Computed values

Within rev-vdW-DF2, SnI4 (P-43m) is found to have an isotropic shear modulus μ (Hill approximation) of 3.78 GPa, a Young's modulus (Voigt–Reuss–Hill average) of 9.30 GPa, a second-order elastic constant C11 of 9.35 GPa, a second-order elastic constant C12 of 3.96 GPa and a second-order elastic constant C44 of 4.74 GPa.
Within DFT-PBEsol, In3PAs2 (Imm2) (remark: doubtful) is found to have an isotropic shear modulus μ (Hill approximation) of 26.15 GPa, a Young's modulus (Voigt–Reuss–Hill average) of 68.36 GPa, a Poisson's ratio (Hill) of 0.307, a theoretical Vickers hardness (H_v, empirical model) of 3.949 GPa, a speed of sound (longitudinal, polycrystalline) of 4.196 km s⁻¹ and an isotropic aggregate V_S of 2.215 km s⁻¹.
ordered Cd0.5Zn0.5S0.125Te0.875 (Cm) was studied in MACE-MPA-0+D3(BJ) (machine-learned potential), where its isotropic shear modulus μ (Hill approximation) equals 15.23 GPa and its Young's modulus (Voigt–Reuss–Hill average) equals 41.06 GPa.
Within MACE-MPA-0 (machine-learned potential), Cd3MnS4 (Pmm2) is found to have an isotropic shear modulus μ (Hill approximation) of 14.81 GPa, a Young's modulus (Voigt–Reuss–Hill average) of 40.58 GPa, a highest zone-center phonon frequency of the computed cell of 295.6 cm^-1, a Poisson's ratio (Hill) of 0.370, a speed of sound (longitudinal, polycrystalline) of 4.090 km s⁻¹ and an isotropic aggregate V_S of 1.857 km s⁻¹.
Within DFT (LDA), HfS2 (P63mc) is found to have an isotropic shear modulus μ (Hill approximation) of 26.36 GPa, a Young's modulus (Voigt–Reuss–Hill average) of 66.46 GPa, an energy relative to the 1T phase of 7.68 meV per atom and a Poisson's ratio (Hill) of 0.261.
Within SevenNet-l3i5 (machine-learned potential), InNaO (P4/mmm) is found to have an isotropic shear modulus μ (Hill approximation) of 35.41 GPa, a Young's modulus (Voigt–Reuss–Hill average) of 80.63 GPa and a highest zone-center phonon frequency of the computed cell of 335.1 cm^-1.
Within DFT-PBEsol, InGaAsBi (Pmm2) is found to have an isotropic shear modulus μ (Hill approximation) of 20.20 GPa and a Young's modulus (Voigt–Reuss–Hill average) of 53.09 GPa.
ordered InAs0.2Sb0.8 (R3m) was studied in PET-OMat-S (machine-learned potential), where its isotropic shear modulus μ (Hill approximation) equals 17.35 GPa, its Young's modulus (Voigt–Reuss–Hill average) equals 45.45 GPa, its second-order elastic constant C11 equals 67.55 GPa, its second-order elastic constant C12 equals 29.36 GPa, its second-order elastic constant C13 equals 21.90 GPa and its second-order elastic constant C33 equals 77.01 GPa.
ordered Hg0.5Cd0.5Te (R3m) was studied in Stillinger-Weber (force field), where its isotropic shear modulus μ (Hill approximation) equals 17.08 GPa, its Young's modulus (Voigt–Reuss–Hill average) equals 45.17 GPa, its second-order elastic constant C11 equals 67.39 GPa, its second-order elastic constant C12 equals 31.20 GPa, its second-order elastic constant C13 equals 28.83 GPa and its second-order elastic constant C33 equals 69.61 GPa.
ordered CsSnCl1.5I1.5 (Pmmm) was studied in PET-OMAD-S+D3(BJ) (machine-learned potential), where its isotropic shear modulus μ (Hill approximation) equals 9.92 GPa, its Young's modulus (Voigt–Reuss–Hill average) equals 25.81 GPa, its Poisson's ratio (Hill) equals 0.301, its speed of sound (longitudinal, polycrystalline) equals 2.833 km s⁻¹, its isotropic aggregate V_S equals 1.510 km s⁻¹ and its elastic Debye temperature θ_D equals 149.6 K.
Ba2AsVO6 (P4/mmm) was studied in PET-OMat-S (machine-learned potential), where its isotropic shear modulus μ (Hill approximation) equals 88.93 GPa, its Young's modulus (Voigt–Reuss–Hill average) equals 217.0 GPa, its second-order elastic constant C11 equals 244.9 GPa, its second-order elastic constant C12 equals 93.25 GPa, its second-order elastic constant C13 equals 71.03 GPa and its second-order elastic constant C33 equals 209.1 GPa.
Within MACE-MPA-0 (machine-learned potential), CaMnPBr (P4/mmm) (remark: not the ground state) is found to have an isotropic shear modulus μ (Hill approximation) of 30.06 GPa, a Young's modulus (Voigt–Reuss–Hill average) of 74.36 GPa, a Poisson's ratio (Hill) of 0.237, a speed of sound (longitudinal, polycrystalline) of 4.887 km s⁻¹, an isotropic aggregate V_S of 2.870 km s⁻¹ and an elastic Debye temperature θ_D of 331.1 K.
B3 AlAs was studied in MACE-MPA-0 (machine-learned potential), where its isotropic shear modulus μ (Hill approximation) equals 35.30 GPa, its Young's modulus (Voigt–Reuss–Hill average) equals 93.10 GPa, its E − E_WZ equals -0.32 meV per atom, its Poisson's ratio (Hill) equals 0.319, its theoretical Vickers hardness (H_v, empirical model) equals 5.330 GPa and its speed of sound (longitudinal, polycrystalline) equals 6.055 km s⁻¹. Experiment gives it a shear modulus of 44 GPa, a Young's modulus of 116 GPa, a Poisson's ratio of 0.26 (zincblende), a Knoop hardness of 490 kgf/mm² and a longitudinal speed of sound of 5.7 km/s (approximate, derived from GaAs/AlAs superlattice line frequencies with elastic model, along growth axis, Raman folded acoustic phonons).
VTaHfC3 (C2/c) was studied in PET-MAD-S 1.6 (machine-learned potential), where its isotropic shear modulus μ (Hill approximation) equals 152.5 GPa and its Young's modulus (Voigt–Reuss–Hill average) equals 377.5 GPa.
Within MACE-MPA-0 (machine-learned potential), HgMg2S2Se (P3m1) is found to have an isotropic shear modulus μ (Hill approximation) of 14.45 GPa, a Young's modulus (Voigt–Reuss–Hill average) of 39.50 GPa, a second-order elastic constant C11 of 75.10 GPa, a second-order elastic constant C12 of 38.58 GPa, a second-order elastic constant C13 of 34.84 GPa and a second-order elastic constant C33 of 78.14 GPa.
Within MACE-MPA-0+D3(BJ) (machine-learned potential), CaPb2Ti3O9 (P4mm) is found to have an isotropic shear modulus μ (Hill approximation) of 42.56 GPa, a Young's modulus (Voigt–Reuss–Hill average) of 111.1 GPa, a second-order elastic constant C11 of 263.3 GPa, a second-order elastic constant C12 of 103.8 GPa, a second-order elastic constant C13 of 74.97 GPa and a second-order elastic constant C33 of 67.83 GPa.
ZrAg2SrTe4 (Cmm2) was studied in SevenNet-l3i5 (machine-learned potential), where its isotropic shear modulus μ (Hill approximation) equals 10.29 GPa, its Young's modulus (Voigt–Reuss–Hill average) equals 26.19 GPa, its Poisson's ratio (Hill) equals 0.272, its speed of sound (longitudinal, polycrystalline) equals 2.416 km s⁻¹, its isotropic aggregate V_S equals 1.352 km s⁻¹ and its elastic Debye temperature θ_D equals 139.2 K.
Ni3Pt3Fe2 (P4mm) was studied in PET-OMat-S (machine-learned potential), where its isotropic shear modulus μ (Hill approximation) equals 90.18 GPa, its Young's modulus (Voigt–Reuss–Hill average) equals 222.1 GPa, its second-order elastic constant C11 equals 230.7 GPa, its second-order elastic constant C12 equals 101.2 GPa, its second-order elastic constant C13 equals 97.38 GPa and its second-order elastic constant C33 equals 192.1 GPa.
Within MACE-MPA-0 (machine-learned potential), ordered Zr0.5Ti0.5CrN2 (P2/m) is found to have an isotropic shear modulus μ (Hill approximation) of 93.78 GPa, a Young's modulus (Voigt–Reuss–Hill average) of 246.7 GPa, a Poisson's ratio (Hill) of 0.315, a speed of sound (longitudinal, polycrystalline) of 7.364 km s⁻¹, an isotropic aggregate V_S of 3.826 km s⁻¹ and an elastic Debye temperature θ_D of 597.9 K.
ordered AgTa0.5Nb0.5O3 (Amm2) was studied in SevenNet-0 (machine-learned potential), where its isotropic shear modulus μ (Hill approximation) equals 13.71 GPa and its Young's modulus (Voigt–Reuss–Hill average) equals 38.42 GPa.
Within DFT (LDA), rock-salt ScN (Fm-3m) is found to have an isotropic shear modulus μ (Hill approximation) of 171.4 GPa, a Young's modulus (Voigt–Reuss–Hill average) of 408.0 GPa, a second-order elastic constant C11 of 442.4 GPa, a second-order elastic constant C12 of 107.8 GPa, a second-order elastic constant C44 of 174.2 GPa and a Poisson's ratio (Hill) of 0.190.
FeCoNi2Si8 (Cm) was studied in SevenNet-0 (machine-learned potential), where its isotropic shear modulus μ (Hill approximation) equals 18.17 GPa and its Young's modulus (Voigt–Reuss–Hill average) equals 52.31 GPa.
alpha-SnSe was studied in DFT (LDA), where its isotropic shear modulus μ (Hill approximation) equals 22.43 GPa, its Young's modulus (Voigt–Reuss–Hill average) equals 56.23 GPa and its Poisson's ratio (Hill) equals 0.253. Experiment gives it a shear modulus of 9.7 GPa (ultrasonic pulse echo), a Young's modulus of 26.4 GPa (ultrasonic pulse echo) and a Poisson's ratio of 0.22 (α).
Within DFT-PBEsol, C (Fd-3m) is found to have an isotropic shear modulus μ (Hill approximation) of 526.0 GPa, a Young's modulus (Voigt–Reuss–Hill average) of 1136 GPa, a second-order elastic constant C11 of 1069 GPa, a second-order elastic constant C12 of 141.5 GPa and a second-order elastic constant C44 of 572.3 GPa. When it is measured, the shear modulus is 535 GPa (diamond, isotropic average), the Young's modulus is 1140 GPa (diamond), the C11 is 1076 GPa (diamond, 300 K), the C12 is 125 GPa (diamond, 300 K) and the C44 is 576 GPa (cubic, single crystal).
Within Stillinger-Weber (force field), Zn3SeTe2 (C222) is found to have an isotropic shear modulus μ (Hill approximation) of 27.76 GPa, a Young's modulus (Voigt–Reuss–Hill average) of 73.32 GPa, a highest zone-center phonon frequency of the computed cell of 308.3 cm^-1 and an energy relative to the I-4m2 ordering of -3.624 meV per atom.
NbTa2HfC4 (P2/m) was studied in PET-OMAD-S (machine-learned potential), where its isotropic shear modulus μ (Hill approximation) equals 158.6 GPa, its Young's modulus (Voigt–Reuss–Hill average) equals 400.2 GPa, its Poisson's ratio (Hill) equals 0.262, its speed of sound (longitudinal, polycrystalline) equals 6.250 km s⁻¹, its isotropic aggregate V_S equals 3.549 km s⁻¹ and its elastic Debye temperature θ_D equals 524.5 K.
Within MACE-MPA-0 (machine-learned potential), Pb2LaBa3 (Immm) is found to have an isotropic shear modulus μ (Hill approximation) of 11.52 GPa and a Young's modulus (Voigt–Reuss–Hill average) of 29.43 GPa.
ordered Ca0.2Sr0.8 (R-3m) was studied in PET-OMAD-S (machine-learned potential), where its isotropic shear modulus μ (Hill approximation) equals 6.79 GPa, its Young's modulus (Voigt–Reuss–Hill average) equals 17.27 GPa, its second-order elastic constant C11 equals 25.73 GPa, its second-order elastic constant C12 equals 7.46 GPa, its second-order elastic constant C13 equals 4.35 GPa and its second-order elastic constant C33 equals 29.27 GPa.
Within DFT-PBE, zincblende HfC (F-43m) is found to have an isotropic shear modulus μ (Hill approximation) of 31.74 GPa, a Young's modulus (Voigt–Reuss–Hill average) of 89.26 GPa, a second-order elastic constant C11 of 174.0 GPa, a second-order elastic constant C12 of 150.7 GPa and a second-order elastic constant C44 of 60.31 GPa. In the lab, HfC (B1 NaCl, Fm-3m) shows a shear modulus of 193 GPa. In the lab, HfC (rocksalt, Fm-3m) shows a Young's modulus of 420 GPa (298 K).
Within MACE-MPA-0 (machine-learned potential), Hf3Si3N8 (C2) is found to have an isotropic shear modulus μ (Hill approximation) of 55.90 GPa, a Young's modulus (Voigt–Reuss–Hill average) of 150.8 GPa, a Poisson's ratio (Hill) of 0.349, a speed of sound (longitudinal, polycrystalline) of 5.730 km s⁻¹, an isotropic aggregate V_S of 2.757 km s⁻¹ and an elastic Debye temperature θ_D of 405.3 K.
Within MACE-MPA-0 (machine-learned potential), Te2PbO6 (P21/c) (remark: doubtful: it relaxed to a cell whose proportions differ from the given one's by over 8%) is found to have an isotropic shear modulus μ (Hill approximation) of 19.23 GPa, a Young's modulus (Voigt–Reuss–Hill average) of 47.36 GPa, a Poisson's ratio (Hill) of 0.232, a speed of sound (longitudinal, polycrystalline) of 3.086 km s⁻¹, an isotropic aggregate V_S of 1.823 km s⁻¹ and an elastic Debye temperature θ_D of 230.3 K.
Within MACE-MPA-0 (machine-learned potential), ordered W0.5Mo0.5O3 (P21/m) is found to have an isotropic shear modulus μ (Hill approximation) of 81.29 GPa and a Young's modulus (Voigt–Reuss–Hill average) of 203.1 GPa.